clean InN(10-10), reaction InCH3(g) → InCH3* (adsorption of a growth species), 1.61 nm² cell | RPBE//r²SCAN+rVV10 (remark: not checked against measurements) | energy of the adsorbed system relative to the separated surface and adsorbate -1.74 eV
atomic O on the Sc-terminated ScSi(010) surface, axes c < a < b, 1.7 O atoms/nm², most stable site | BEEF-vdW on rescaled rev-vdW-DF2 geometries (remark: the same calculation in rev-vdW-DF2 missed its lab check on pure metals) | energy of adsorption per O atom from H<sub>2</sub>O gas with release of H<sub>2</sub> gas (negative for an exothermic process) -1.42 eV
single CO molecule on free-standing graphene with a 6-atom ring vacancy | RPBE-D3(0) on r²SCAN+rVV10 geometries (remark: r2SCAN+rVV10 missed its lab check on the few such cases measured; the molecule can also react with the sheet) | physical adsorption energy (negative = energetically favorable) -0.128 eV
one N<sub>2</sub> molecule on free-standing monolayer 1H-WS<sub>2</sub> with two S vacancies, one in each face at the closest possible separation | rev-vdW-DF2 on r²SCAN+rVV10 geometries (remark: r2SCAN+rVV10 missed its lab check on the few such cases measured; the molecule can also react with the sheet) | physical adsorption energy (negative = energetically favorable) -0.148 eV
one CO<sub>2</sub> molecule on free-standing monolayer h-BN with a pyrene-shaped 16-atom pore (four fused rings) whose 10 edge atoms are each terminated by one H, the two faces of the relaxed defect are inequivalent, one labelled upper | RPBE-D3(0) on r²SCAN+rVV10 geometries (remark: r2SCAN+rVV10 missed its lab check on the few such cases measured) | adsorption energy E<sub>ads</sub> (upper-face physisorbed state, negative if bound) -0.260 eV
one He atom on free-standing monolayer 1H-MoS<sub>2</sub> with O in place of one S of the upper face | rev-vdW-DF2 on r²SCAN+rVV10 geometries (remark: r2SCAN+rVV10 missed its lab check on the few such cases measured) | adsorption energy E<sub>ads</sub> (upper-face physisorbed state, negative if bound) -0.029 eV
adsorbed N atom on CoSi(100) with mixed Co–Si termination, 1.3 nitrogen atoms per square nanometre, energetically most favourable site | r²SCAN+rVV10 on rescaled rev-vdW-DF2 geometries (remark: the same calculation in rev-vdW-DF2 missed its lab check on pure metals; the slab may have a lower magnetic state; the clean slab may be magnetic) | E<sub>ad</sub> of N with μ_N = E(NH<sub>3</sub>) − (3/2) E(H<sub>2</sub>) (gas-phase molecules, negative if exothermic) 0.84 eV
clean (111)B surface of InAs with 2×2 reconstruction, reaction GaCl(g) → GaCl* (adsorption of a growth species), cell cross-section 1.92 nm² parallel to the surface | rev-vdW-DF2//r²SCAN+rVV10 (remark: not checked against measurements; a bond of the slab itself opens) | energy of the adsorbed system relative to the separated surface and adsorbate -0.61 eV
S(ads) on the Pt (111) facet, 2.1 sulfur atoms per square nanometre, energetically most favourable site | rev-vdW-DF2 (remark: this method missed its lab check on pure metals) | energy of adsorption per S atom from H<sub>2</sub>S gas with release of H<sub>2</sub> gas (negative for an exothermic process) -2.08 eV
Si(ads) on the Cu (110) facet, 1.8 silicon atoms per square nanometre, energetically most favourable site | BEEF-vdW on rescaled rev-vdW-DF2 geometries (remark: the same calculation in rev-vdW-DF2 missed its lab check on pure metals) | E<sub>ads</sub> of Si vs. bulk Si, negative if exothermic -0.06 eV
atomic B on the Mo(100) surface, 1.3 B atoms/nm², most stable site | rev-vdW-DF2 (remark: this method missed its lab check on pure metals) | E<sub>ad</sub> of B with μ_B = E(BH<sub>3</sub>) − (3/2) E(H<sub>2</sub>) (gas-phase molecules, negative if exothermic) -2.32 eV
one Ar atom on free-standing monolayer h-BN with a 13-atom hole (the three rings about one B) whose 9 rim atoms each carry one H | rev-vdW-DF2 on r²SCAN+rVV10 geometries (remark: r2SCAN+rVV10 missed its lab check on the few such cases measured) | physical adsorption energy (negative = energetically favorable) -0.113 eV
atomic S on the Mo/Si-terminated tetragonal MoSi2(110) surface, 1.9 S atoms/nm², most stable site | BEEF-vdW on rescaled rev-vdW-DF2 geometries (remark: the same calculation in rev-vdW-DF2 missed its lab check on pure metals) | energy of adsorption per S atom from H<sub>2</sub>S gas with release of H<sub>2</sub> gas (negative for an exothermic process) -2.00 eV